Calculated properties

| Formula | Space group | Method | Result |
|---|---|---|---|
| Rb3TlAt4 | I4/mmm | r2SCAN+rVV10 | nearest neighbours (Tl–At) 3.58 Å; nearest neighbours (Rb–At) 3.68 Å |
| GaPt3Mg2Ce3 | Amm2, No. 38 | r2SCAN | magnetisation 0.18 T; spin polarisation at Fermi level 46 % |
| TaScB4 | Immm, No. 71 | r2SCAN | resistivity times mean free path along worst axis 21.4 ×10⁻¹⁶ Ω m² |
| BaNiZn2Ga | P4/mmm | r2SCAN | nearest neighbours (Ni–Ga) 2.31 Å; nearest neighbours (Ni–Zn) 2.38 Å; nearest neighbours (Ba–Zn) 3.32 Å |